Calculated properties

With r²SCAN+SOC, we obtain for the TaW₂Mo (110) surface (space group Fm-3m, #225) (film thickness 6.7 Å) a DOS near EF (about ±0.2 eV) of 0.944 states/eV per atom.
Calculations on Ag₂In₃Bi (space group Fmm2, #42) with HSE06 yield a DOS near EF (about ±0.2 eV) of 0.385 states/eV per atom.
Calculations on the (100) surface of Ru3RhAl4 (space group I4/mmm) (8.4 Å film) with r²SCAN+D3(BJ) yield a DOS near EF (about ±0.2 eV) of 0.661 states/eV per atom.
Calculations on Ba2MoO4 (space group I4/mmm) with OFR2 yield a DOS near EF (about ±0.2 eV) of 0.413 states/eV per atom.
With r²SCAN, we obtain for the Ti₄IrCu (110) surface (space group P4/mmm, #123) (film thickness 4.2 Å) a DOS near EF (about ±0.2 eV) of 1.398 states/eV per atom.
Calculations on the Mo₃CoNi₂Si₃ (100) surface (space group Imm2, #44) (film thickness 7.4 Å) with PBEsol yield a DOS near EF (about ±0.2 eV) of 0.862 states/eV per atom.
Calculations on the Zr₃N₂ (11-20) surface (space group R3m, #160) (film thickness 6.4 Å) with LDA yield a DOS near EF (about ±0.2 eV) of 0.889 states/eV per atom.
With PBEsol, we obtain for HfFeGe (space group P4/nmm, #129) a DOS near EF (about ±0.2 eV) of 0.605 states/eV per atom.
With HSE06, we obtain for the WAlO₄ (100) surface (space group Cmmm, #65) (film thickness 6.3 Å) a DOS near EF (about ±0.2 eV) of 0.087 states/eV per atom.
With r²SCAN, we obtain for the TiPdZnAl (110) surface (space group F-43m, #216) (film thickness 6.5 Å) a DOS near EF (about ±0.2 eV) of 0.644 states/eV per atom.
Calculations on a (11-20)-oriented slab of MgSc₂Au₄In (~12 Å thick ({110} of the parent cubic lattice), outermost In replaced by Sn) with HSE06 yield a DOS near EF (about ±0.2 eV) of 0.398 states/eV per atom.
Calculations on the FeCo₃Ge (001) surface (space group Cmcm, #63) (film thickness 7.9 Å) with r²SCAN+rVV10 yield a DOS near EF (about ±0.2 eV) of 0.569 states/eV per atom, a spin polarization near EF of -32.23 % and a maximum site-projected spin moment of 3.206 μ_B.
With r²SCAN+D3(BJ), we obtain for a 2D sheet of Mo₂ReS₄Se₂ (space group Cm, #8) (thickness of 2 layers) a DOS near EF (about ±0.2 eV) of 0.559 states/eV per atom.
With PBEsol, we obtain for CoPt₃Ni₃ (space group R3m, #160) a DOS near EF (about ±0.2 eV) of 1.332 states/eV per atom, a spin polarization near EF of -66.28 % and a maximum site-projected spin moment of 1.905 μ_B.
With SOGGA, we obtain for a (010)-oriented slab of MoCr (approximately 11 Å thick, {110} in cubic notation) a DOS near EF (about ±0.2 eV) of 0.946 states/eV per atom.
With BEEF-vdW, we obtain for the Ta₂CN (11-20) surface (space group P-6m2, #187) (film thickness 4.5 Å) (remark: doubtful) a DOS near EF (about ±0.2 eV) of 0.721 states/eV per atom.
With SG4, we obtain for the Zr₄CoGa (101) surface (space group P4/mcc, #124) (film thickness 8.3 Å) a DOS near EF (about ±0.2 eV) of 1.301 states/eV per atom.
Calculations on the Sr₂PdAuIn₄ (010) surface (space group Amm2, #38) (film thickness 11.4 Å) with WC (remark: doubtful) yield a DOS near EF (about ±0.2 eV) of 0.573 states/eV per atom.
Calculations on the Mg₂Pd₄AuBi (11-20) surface (space group R-3m, #166) (film thickness 6.8 Å) with PBEsol yield a DOS near EF (about ±0.2 eV) of 0.524 states/eV per atom.
With r²SCAN, we obtain for the VRu₄Ge₃ (100) surface (space group I4/mmm, #139) (film thickness 8.4 Å) a DOS near EF (about ±0.2 eV) of 0.355 states/eV per atom and a maximum site-projected spin moment of 0.000 μ_B.
Calculations on the Mn₃Ni (10-10) surface (space group P6₃/mmc, #194) (film thickness 12.8 Å) with vdW-DF2 yield a DOS near EF (about ±0.2 eV) of 0.869 states/eV per atom.
Calculations on the V₂CoPd (110) surface (space group P4/mmm, #123) (film thickness 3.7 Å) with WC yield a DOS near EF (about ±0.2 eV) of 1.550 states/eV per atom.
Calculations on the Hf₄FeSi (101) surface (space group P4/mcc, #124) (film thickness 8.2 Å) with r²SCAN+rVV10 yield a DOS near EF (about ±0.2 eV) of 0.965 states/eV per atom.
With r²SCAN, we obtain for the ScZnIn₂ (001) surface (space group Cmcm, #63) (film thickness 5.0 Å) (remark: doubtful) a DOS near EF (about ±0.2 eV) of 0.672 states/eV per atom.